| Formula | Space group | Theory | Result |
|---|---|---|---|
| trigonal InZnNaCl6 | P-31c | r²SCAN+rVV10 | mean Bader basin volume V_Bader of Na 9.3 Å³; mean Bader basin volume V_Bader of Zn 10.2 Å³; mean Bader basin volume V_Bader of In 13.5 Å³; mean Bader basin volume V_Bader of Cl 29.8 Å³ |
| monoclinic IrAsP | P21/c | DFT (r2SCAN) | mean Bader basin volume V_Bader of Ir 17.4 Å³; mean Bader basin volume V_Bader of As 16.3 Å³; mean Bader basin volume V_Bader of P 15.5 Å³ |
| monoclinic Bi2Ti4Hf3 | C2/m | DFT (r2SCAN) | mean Bader basin volume V_Bader of Hf 21.7 Å³; mean Bader basin volume V_Bader of Ti 15.3 Å³; mean Bader basin volume V_Bader of Bi 29.5 Å³ |
| C13H14BrNO | P21 | r²SCAN+rVV10 | mean Bader basin volume V_Bader of C 9.5 Å³; mean Bader basin volume V_Bader of H 6.6 Å³; mean Bader basin volume V_Bader of O 18.7 Å³; mean Bader basin volume V_Bader of N 12.0 Å³; mean Bader basin volume V_Bader of Br 34.8 Å³ |
| NaSr2 | I4/mmm | DFT (r2SCAN) | mean Bader basin volume V_Bader of Na 23.9 Å³; mean Bader basin volume V_Bader of Sr 63.3 Å³ |
| Nd2CoGe2 | C2/m | DFT (r2SCAN) | mean Bader basin volume V_Bader of Nd 21.9 Å³; mean Bader basin volume V_Bader of Co 16.0 Å³; mean Bader basin volume V_Bader of Ge 24.9 Å³ |
| triclinic Cu2Bi4LaSr3O12 | P1 | r²SCAN+U+rVV10 | mean Bader basin volume V_Bader of Sr 16.0 Å³; mean Bader basin volume V_Bader of La 18.2 Å³; mean Bader basin volume V_Bader of Bi 23.5 Å³; mean Bader basin volume V_Bader of Cu 8.7 Å³; mean Bader basin volume V_Bader of O 13.9 Å³ |
| monoclinic BaFe2Nb2P6O24 | P21/c | r²SCAN+U | mean Bader basin volume V_Bader of Ba 25.6 Å³; mean Bader basin volume V_Bader of Fe 7.4 Å³; mean Bader basin volume V_Bader of Nb 8.9 Å³; mean Bader basin volume V_Bader of P 2.8 Å³; mean Bader basin volume V_Bader of O 16.1 Å³ |
| Rb3CuO2 | P21/c | DFT (r2SCAN) | mean Bader basin volume V_Bader of Rb 27.0 Å³; mean Bader basin volume V_Bader of Cu 22.3 Å³; mean Bader basin volume V_Bader of O 18.9 Å³ |
| orthorhombic Ti3CS | Cmcm | DFT (r2SCAN) | mean Bader basin volume V_Bader of Ti 10.5 Å³; mean Bader basin volume V_Bader of C 13.4 Å³; mean Bader basin volume V_Bader of S 19.5 Å³ |
| Ti6Sb2P | P-62m | DFT (r2SCAN) | mean Bader basin volume V_Bader of Ti 12.5 Å³; mean Bader basin volume V_Bader of Sb 29.8 Å³; mean Bader basin volume V_Bader of P 21.8 Å³ |
| ScTiRu2 | Fm-3m | DFT (r2SCAN) | mean Bader basin volume V_Bader of Sc 9.4 Å³; mean Bader basin volume V_Bader of Ti 9.8 Å³; mean Bader basin volume V_Bader of Ru 20.9 Å³ |
| tetragonal Bi2CoZr4 | I4/mcm | DFT (r2SCAN) | mean Bader basin volume V_Bader of Zr 17.3 Å³; mean Bader basin volume V_Bader of Co 18.6 Å³; mean Bader basin volume V_Bader of Bi 37.0 Å³ |
| triclinic C26H24N2O4 | P-1 | r²SCAN+rVV10 | mean Bader basin volume V_Bader of C 9.8 Å³; mean Bader basin volume V_Bader of H 5.8 Å³; mean Bader basin volume V_Bader of O 17.8 Å³; mean Bader basin volume V_Bader of N 13.7 Å³ |
| SnO | Pbcm | r²SCAN+rVV10 | mean Bader basin volume V_Bader of Sn 22.6 Å³; mean Bader basin volume V_Bader of O 12.9 Å³ |
| monoclinic Al3Pt2Sc2Si | Cm | DFT (r2SCAN) | mean Bader basin volume V_Bader of Sc 11.3 Å³; mean Bader basin volume V_Bader of Pt 31.6 Å³; mean Bader basin volume V_Bader of Al 10.0 Å³; mean Bader basin volume V_Bader of Si 18.2 Å³ |